{"formula": "thermal ALD of Ir on Ir(111) from Ir(acac)3, then AlH3(N(CH3)3)", "case": "doses: 10 Pa for 2 s then 100 Pa for 10 s, with 5 s purges, acac: acetylacetonate", "xc": "a mean-field microkinetic model on rev-vdW-DF2 (worse than guessing on published processes)", "remark": "this model missed its lab check; the model has no sink for the precursor's carbon, so any that stays limits growth; the cycles deposit an excess of the co-reactant's metal, with solid AlN favoured; the co-reactant alone keeps depositing its own metal", "net Ir growth per cycle (200 °C) [atoms/nm²]": 0.00, "net Ir growth per cycle (300 °C) [atoms/nm²]": 0.00}